First-principles data

Within DFT-r2SCAN, the cesium sodium lanthanum fluoride Cs₃Na₂LaF₉ (space group P3̄m1, No. 164) is found to have a number of electrons in occupied 5p states per Cs atom of 5.9, an occupied Cs 5p band center relative to the Fermi level of -4.59 eV, a number of electrons in occupied 5d states per La atom of 1.0, an occupied La 5d band center relative to the Fermi level of -1.52 eV, a number of electrons in occupied 4f states per La atom of 0.2 and an occupied La 4f band center relative to the Fermi level of -0.66 eV.

AcHAt₂ (space group R3m, No. 160) was studied in r2SCAN+rVV10, where its number of electrons in occupied 6p states per At atom equals 5.1 and its occupied At 6p band centre relative to the VBM equals -1.13 eV.